r²SCAN predicts that Be1 Cd3 Se1 Te3 [Amm2, #38] has an electron effective mass m* of 0.12 m_0. r²SCAN predicts that Al1 Ga1 K4 Li2 P4 [I222, #23] (+1.5% biaxial strain parallel to (001)) has an electron effective mass m* of 0.65 m_0. HISS predicts that C10H8N2S [P-1, #2] has an electron effective mass m* of 2.42 m_0. r2SCAN+D3(BJ)-ATM predicts that Lu2Si2O7 [C2/m] (at 3 GPa) has an electron effective mass m* of 0.49 m_0. HSE predicts that O4 Sn1 V1 [Pmc2_1, #26] (remark: doubtful) has an electron effective mass m* of 4.01 m_0. GGA-PBEsol predicts that Cd1 Mg3 Se8 Zn4 [P3m1, #156] has an electron effective mass m* of 0.12 m_0. HLE17 gives Ge1 I4 K2 [I4/mmm, #139] an electron effective mass m* of 0.19 m_0. BLYP gives F6 Li1 Rb1 Sn1 [P312, #149] an electron effective mass m* of 0.95 m_0.